| compound | space group | system | theory | result |
|---|---|---|---|---|
| hexagonal Bi3Se3O | No. 176 | V(Se)⁰, periodic cell with 28 atoms | HSE06 | density of states within about 0.4 eV of the Fermi level 0.238 states/eV per atom |
| ZrNi2In5 | C2/m | Fe substituting for Ni, 1 in 8 | OFR2 | density of states within about 0.4 eV of the Fermi level 0.406 states/eV per atom; spin polarisation near the Fermi level -9.58 %; net spin moment of the cell 2.131 μB; largest spin moment on one atom 2.068 μB |
| tetragonal Au5Cu3 | No. 123 | - | r2SCAN | density of states within about 0.4 eV of the Fermi level 0.284 states/eV per atom |
| triclinic Ta4VMoC4 | No. 2 | - | HSE06 | density of states within about 0.4 eV of the Fermi level 0.458 states/eV per atom |
| Y2NO | R-3m | Cl substituting for N, 1 in 7 | HSEsol | density of states within about 0.4 eV of the Fermi level 0.210 states/eV per atom |
| monoclinic Cu6Zn5Ge | No. 10 | V(Cu)⁰ (next to 4 Cu, 2 Ge and 6 Zn), periodic cell with 24 atoms | r2SCAN | density of states within about 0.4 eV of the Fermi level 0.251 states/eV per atom |
| trigonal HfZr4Se7Te3 | No. 156 | V(Zr)⁰ (site 4 of 4), periodic cell with 45 atoms | rev-vdW-DF2 | density of states within about 0.4 eV of the Fermi level 0.378 states/eV per atom |
| orthorhombic Mg4La2PdAu | No. 38 | Pt(Au), site fraction 1/4 | PBEsol | density of states within about 0.4 eV of the Fermi level 0.602 states/eV per atom |
| Ti3Pd5 | P4/mmm | As substituting for Ti (next to 10 Pd and 4 Ti), 8.33% As | r2SCAN | density of states within about 0.4 eV of the Fermi level 0.757 states/eV per atom |
| trigonal Co2Cu5Al5 | No. 156 | - | mBEEF | density of states within about 0.4 eV of the Fermi level 0.381 states/eV per atom; spin polarisation near the Fermi level -12.04 %; largest spin moment on one atom 1.425 μB |
| orthorhombic SrCaCuGe2Si | No. 69 | Na(Ca), site fraction 1/4 | HSE12s | density of states within about 0.4 eV of the Fermi level 0.205 states/eV per atom |
| tetragonal Ir3CuZn4 | No. 139 | - | SOGGA | density of states within about 0.4 eV of the Fermi level 0.440 states/eV per atom |